## HF adsorbed on bare amorphous InGaZnO4, coverage 0.86 per nm², intact
r2SCAN+rVV10 results
remark: not checked against measurements; one small patch, and a learned potential made the glass; at best metastable, as a reacted form is lower in r2SCAN+rVV10
ΔE_ads (negative means binding): -0.91 eV

## clean W(110) compared with amorphous SiO2 with an OH density of 4.1 nm⁻², initial uptake of trichloro(cyclopentadienyl)hafnium after the inhibitor acetylacetone (enol) (100 Pa; a layer with a one-molecule gap in each cell wherever it stays), precursor at 10 Pa
transition-state theory on optB88-vdW//r2SCAN+rVV10 (no better than guessing on published processes) results
remark: r2SCAN+rVV10 missed its lab check on sticking probabilities; first steps on ideal surfaces, not a film's selectivity; one patch of a glass that a learned potential made; the slab has a lower form; this approach missed its lab check on selectivity; uptake on SiO2 may be too low; uptake on W(110) may be too high
decadic logarithm of the uptake rate ratio r(W(110))/r(SiO2) at 150 °C: 0.2
decadic logarithm of the uptake rate ratio r(W(110))/r(SiO2) at 250 °C: 1.0